Computed values

DFT-PBEsol predicts that Al<sub>3</sub>B<sub>2</sub>P<sub>3</sub>As<sub>2</sub> [R3m] has a calculated band gap of 0.33 eV.

DFT-r2SCAN predicts that Al<sub>4</sub>P<sub>3</sub>As [R3m] has a mean electron effective mass of 0.32 m_e.

HSE06+D3(BJ) gives GeSSe [Pmn21] a calculated smallest direct gap of 0.804 eV.

MACE-MPA-0 (machine-learned potential) gives CaZnO<sub>2</sub> [P3<sub>1</sub>21] a shear modulus (Hill average) of 22.10 GPa, a Young's modulus (Hill average) of 61.61 GPa, an elastic constant C11 of 137.8 GPa, an elastic constant C12 of 107.3 GPa, an elastic constant C13 of 63.81 GPa and an elastic constant C33 of 135.7 GPa.